First-principles data

With PBEsol, at 300 K with vibrations, we obtain for In<sub>4</sub>La<sub>3</sub>Ge (space group #140) a volume at 300 K with vibrations by PBEsol of 27.72 Å³ per atom. Calculations on MgHfN2 (space group I41/amd) with PBEsol, at 300 K with vibrations yield a volume at 300 K with vibrations by PBEsol of 11.18 Å³ per atom. With PBEsol, at 300 K with vibrations, we obtain for In<sub>4</sub>RhYb (space group #51) a volume at 300 K with vibrations by PBEsol of 22.42 Å³ per atom. Calculations on Zn<sub>3</sub>Cu (space group #62) with PBEsol, at 300 K with vibrations yield a volume at 300 K with vibrations by PBEsol of 13.28 Å³ per atom.